Simulation summary

RPBE run on boron diffusion along the Σ11 (113)[1-10] symmetric tilt grain boundary in face-centered cubic copper (remark: the same calculation in r2SCAN missed its lab check) finished: segregation energy relative to the most stable site in bulk Cu (negative = favourable) = -0.96 eV